According to GGA-PBEsol, Y6Ga2SeS11 (space group Cm) has an average volume per atom of 22.3 Å³/atom.
According to r²SCAN, Y2LuNi3In3 (space group Amm2) has an average nearest-neighbor distance around Lu (CN = 11) of 3.064 angstrom.
At the HSE level, cubic Ta4SiSe8 (space group F-43m, no. 216) shows a density of states within about 0.4 eV of the Fermi energy of 0.494 states/eV per atom.
At the HSE level, the (1 0 1) facet of tetragonal Y5Au4Al (space group P4/mmm, no. 123) (10.5 Å slab) shows a density of states within about 0.2 eV of the Fermi energy of 0.574 states/eV per atom.
According to r²SCAN, the (0 1 0) facet of orthorhombic Fe4Ni5 (space group Immm, no. 71) (8.8 Å slab) (remark: doubtful: a label or description may not fit the structure that was computed) has a surface energy σ of 2.58 J m-2.
According to DFT-LDA, the (1 0 1) facet of tetragonal Sc3CoCu2 (space group P4/mmm, no. 123) (9.0 Å slab) has a total magnetic moment per atom of 0.00 μB/atom.
At the DFT-LDA level, a neutral Ni-on-Ga antisite in MgRuNiGa (space group F-43m) (32-atom cell, from the pure elements) (remark: doubtful: it includes the strain energy of another functional's geometry) shows a formation energy E_f of 2.02 eV.
At the r²SCAN level, the (0 1 0) facet of monoclinic FeCo6Ga3 (space group P2_1/m, no. 11) (4.0 Å slab) shows an electron work function of 4.65 eV.
According to GGA-PBEsol, neutral Vac_F (7-fold site) in tetragonal ordered Ba0.8Ca0.2F2 (space group I4/m, no. 87) (relative to the pure elements, supercell of 30 atoms) has a formation energy E_f of 6.40 eV.
At the r²SCAN level, P_As in trigonal Zr3Ti3SiAs2 (space group P31m, no. 157) (1 out of 6) shows a ΔE_sub of -0.39 eV.
At the RS-DDH level, Ge_Bi in monoclinic CaBiS2Cl (space group C2/m, no. 12) (1 out of 6) (remark: doubtful) shows a theoretical largest gap near EF of 1.648 eV.
According to r²SCAN, P_Se (site 2 of 5) in a sheet of ordered W0.4Mo0.6Se2 (1 out of 20) has a total spin magnetic moment of the cell of 1 Bohr magnetons.
At the LDA (VWN) level, the (1 1 0) facet of tetragonal Rh2AgSi (space group P4/mmm, no. 123) (8.1 Å slab) shows a density of states within about 0.2 eV of the Fermi energy of 0.758 states/eV per atom.
At the r²SCAN+SOC level, neutral Se_i in rhombohedral Cd5Zn3Se2Te6 (space group R3m, no. 160) (relative to the pure elements, supercell of 48 atoms) (remark: doubtful: it includes the strain energy of another functional's geometry) shows a formation energy E_f of 0.80 eV.
According to r²SCAN, P_Ge (site 1 of 3) in monoclinic SnGe3Si10 (space group Cm, no. 8) (1 out of 6) has a unit cell dimension a of 27.92 angstrom, a lattice parameter b of 3.947 angstrom, a unit-cell edge length c of 5.515 angstrom, an average distance from the dopant site to its 4 nearest neighbors of 2.352 angstrom and a relative change in mean atomic volume of -1.228 %.
According to r²SCAN, a (100) thin film of HfO2 (approximately 7 Å thick, with Se on the outermost O sites) has a theoretical bandgap of 0.00 eV.